MgY2HfO6 (P21/c), (010) face, 5.7 Å thick film by HSE06 => calculated energy gap 4.45 eV